Calculated properties

| Crystal | Space group | System | expt. | Method | Remark | Result |
|---|---|---|---|---|---|---|
| CuPN2 | I-42d | Ru substituting for Cu, 10% Ru | - | DFT-PBEsol | - | calculated ε(lowest unoccupied) − ε(highest occupied) 0.000 eV |
| barium scandium gold telluride (BaScAuTe3) | No. 11 | (001) facet, 9.6 Å slab | - | HSEsol | - | E_vac − E_CBM 3.82 eV |
| Si3C | No. 146 | - | - | DFT-PBEsol | - | calculated maximum bandgap in the neighbourhood of the Fermi energy 0.495 eV; calculated ε(lowest unoccupied) − ε(highest occupied) 0.495 eV |
| cerium silicide (Ce2Si7) | No. 65 | (110) facet, 22.8 Å slab | - | DFT-PBEsol | - | calculated E_g 0.00 eV |
| hafnium zirconium vanadium nitride (HfZrVN3) | No. 44 | - | - | DFT-PBEsol | - | calculated E_g 0.00 eV |
| YIrZn4 intermetallic | No. 216 | Y_Zn⁰ defect, cell size N_atoms = 24 | - | DFT-r2SCAN | - | mean radial shift ⟨Δr⟩ of the defect's first neighbours (negative if inward) 0.136 Å; maximum change in position of a host atom 0.170 Å |
| chalcopyrite CuAlS2 | No. 122 | B_Al defect, 25% B substitution | undoped CuAlS2 (chalcopyrite, I-42d): band gap = 3.49 eV | WC | - | calculated maximum bandgap in the neighbourhood of the Fermi energy 1.790 eV; calculated ε(lowest unoccupied) − ε(highest occupied) 1.790 eV |
| tin telluride (Sn5Te6) | No. 12 | - | - | DFT-PBEsol | - | lowest zone-centre optic mode frequency (negative when imaginary) 37.06 cm-1 |
| KICl2 | No. 15 | K_i⁰ defect, cell size N_atoms = 32 | - | DFT-PBEsol | - | maximum change in position of a host atom 0.317 Å |
| MoNi5 | F-43m | - | - | DFT-r2SCAN | - | lattice parameter along the a axis 6.470 Å |
| LuSeH | No. 187 | - | - | DFT-r2SCAN | - | VRH shear modulus G 71.66 GPa; modulus of elasticity (Hill average) 170.4 GPa; c11 186.4 GPa; c12 52.06 GPa; c13 35.90 GPa; c33 201.4 GPa |
| AuCu3-type TmIn3 | - | (111) facet, 5.3 Å slab | - | DFT-r2SCAN | doubtful: the cell isn't fully relaxed | DOS within ~0.2 eV of E_F 1.816 states/eV per atom; spin polarisation of the electronic states near the Fermi level -64.32 %; largest local magnetic moment (spin contribution) 1.462 Bohr magnetons |
| In5Se8 | I-4m2 | - | - | r2SCAN+SOC | - | DOS within ~0.4 eV of E_F 0.538 states/eV per atom |
| niobium ruthenium boride (Nb2Ru6B) | No. 225 | (111) facet, 13.6 Å slab | - | DFT-HSE06 | doubtful: it includes the strain energy of another functional's geometry | E_surf 3.00 J/m^2 |
| CrAlF6 | R-3 | (11-20) surface, 5.0 Å film | - | r2SCAN+rVV10 | - | largest local magnetic moment (spin contribution) 2.393 Bohr magnetons |
| BaAg2Zn2 | I4/mmm | - | - | DFT-PBEsol | - | DOS within ~0.2 eV of E_F 0.450 states/eV per atom; VRH shear modulus G 14.16 GPa; modulus of elasticity (Hill average) 39.10 GPa; c11 86.43 GPa; c12 27.11 GPa; c13 49.00 GPa |
| CaNiGa4 intermetallic | No. 51 | Ca_i⁰ defect, relative to the pure elements, supercell of 24 atoms | - | SCAN+rVV10 | doubtful: it includes the strain energy of another functional's geometry | formation energy 3.39 eV |
| Ca6CuPd2Au3 intermetallic | No. 65 | - | - | HSEsol | - | DOS within ~0.4 eV of E_F 0.423 states/eV per atom; energy relative to the composition-weighted average of Ca2PdAu and Ca2CuAu in their P4/mmm forms -5.787 meV/atom |
| Sc5SiSe3S | No. 8 | - | - | DFT-r2SCAN | - | incompressibility 87 GPa |
| In8P7Sb | R3m | neutral Sb-on-P antisite (site 2 of 7), 48-atom cell, from the pure elements | - | r2SCAN+rVV10 | doubtful: it includes the strain energy of another functional's geometry | formation energy 0.49 eV |
| ScCuIn intermetallic | No. 189 | (10-10) facet, 6.3 Å slab | - | DFT-r2SCAN | - | mean distance to the closest neighbouring atom 2.719 Å; film thickness measured between the outermost atomic centers 4.878 Å; closest atom–atom distance 2.644 Å |
| delafossite CuAlO2 | No. 166 | Br_O defect, 1/14 substitution | - | DFT-HSE06 | doubtful: it includes the strain energy of another functional's geometry | substitution energy E_sub 7.01 eV |
| BaAg3In intermetallic | No. 107 | - | - | MACE-MPA-0 (machine-learned potential) | doubtful: it relaxed to a cell whose proportions differ from the given one's by over 8% | ΔH_f -0.24 eV atom⁻¹ |
| AlPS3Se | No. 1 | - | - | DFT-HSE06 | - | lattice parameter along the a axis 5.679 Å; b lattice parameter 5.794 Å; unit cell dimension c 5.926 Å |